Computed values

According to r2SCAN molecular dynamics, the recoil ejection of WCl2 from the surface of initially bare W(110), then modified (added Cl: 7.1 per nm²) (kick along the outward normal to the group WCl2 as a whole with ligands that it shared with its neighbours, which has 10 W-W and 4 Cl-W bonds to the surface and whose W lies 1.93 Å below the highest atom, 0.85 nm² cell at 0 K, one trajectory after a recoil of 11.87 eV) has a normal kinetic energy of WCl₂ at 207.97 fs of 0.80 eV and a normal kinetic energy of WCl₂ at 283.88 fs of 0.43 eV.